Formula & System & Theory & Remark & Gain ΔN$_{s}$ in sphere-integrated s-state occupation, referenced to the same atom in the defect-free system \\
\hline
amorphous Ga-Zn-O with Ga:Zn = 1:2 & Zn atom (with a share of the trapped electrons; neighbours O at 1.97, 2.05 and 2.22 Å; nearest metal Zn at 2.34 Å; 2.39 Å from the defect) at interstitial H (charge -1; as a hydroxyl; nearest metals Zn at 2.2 Å, Zn at 2.4 Å, Zn at 2.4 Å, Zn at 2.4 Å and Zn at 2.7 Å) & r²SCAN & a learned potential made the glass; metals trap two of the electrons, and in HSE06 such forms are almost never as stable as charge +1; includes a lasting rearrangement of the glass & 0.10 \\
amorphous multicomponent oxide with In, Ga and Zn cations in a mole ratio of 3:1:1 & Zn atom (with a share of the trapped electrons; neighbours O at 1.96 and 2.06 Å; nearest metal Zn at 2.51 Å; 1.87 Å from the defect) at an O vacancy with one H 2.1 Å away (charge -1; as H on metal; the missing O was bonded to 1 In and 3 Zn; the metals nearest to the vacant site are Zn at 1.6 Å, Zn at 1.9 Å, In at 2.0 Å, Zn at 2.7 Å and Zn at 3.3 Å) & r²SCAN & a learned potential made the glass; it may ionize in a larger cell; metals trap two of the electrons, and in HSE06 such forms are almost never as stable as charge +1 & 0.15 \\
amorphous In-Ga oxide (In:Ga = 1:1) & In atom (with a share of the trapped electrons; neighbours O at 2.21, 2.21, 2.24 and 2.50 Å; H at 2.03 Å; nearest metal Ga at 2.71 Å; 1.71 Å from the defect) at an O vacancy with one H 2.1 Å away (charge -1; as H on metal; the missing O was bonded to 1 In and 2 Ga; the metals nearest to the vacant site are Ga at 1.4 Å, In at 1.7 Å, Ga at 2.5 Å, Ga at 3.4 Å and Ga at 3.4 Å) & r²SCAN & a learned potential made the glass; the structure isn't a minimum in HSE06; metals trap two of the electrons, and in HSE06 such forms are almost never as stable as charge +1 & 0.09 \\
amorphous multicomponent oxide with In, Ga and Zn cations in a mole ratio of 1:1:2 & Zn atom (with a share of the trapped electrons; neighbours O at 1.96, 2.01 and 2.10 Å; nearest metal In at 2.75 Å; 1.94 Å from the defect) at an O vacancy with one H 4.3 Å away (charge -1; as H on metal; the missing O was bonded to 2 In and 2 Zn; the metals nearest to the vacant site are In at 1.7 Å, Zn at 1.9 Å, Zn at 2.0 Å, Zn at 2.6 Å and Zn at 3.3 Å) & r²SCAN & a learned potential made the glass; it may ionize in a larger cell; metals trap two of the electrons, and in HSE06 such forms are almost never as stable as charge +1; includes a lasting rearrangement of the glass & 0.06 \\
amorphous multicomponent oxide with In, Ga and Zn cations in a mole ratio of 1:2:1 & Ga atom (with a share of the trapped electrons; neighbours O at 1.87, 1.88 and 1.91 Å; nearest metal Ga at 2.70 Å; 1.58 Å from the defect) at an O vacancy (charge 0; the missing O was bonded to 1 In and 2 Ga; nearest metals Ga at 1.5 Å, Ga at 1.6 Å, In at 2.3 Å, Zn at 2.9 Å and Zn at 2.9 Å) & r²SCAN & a learned potential made the glass & 0.06 \\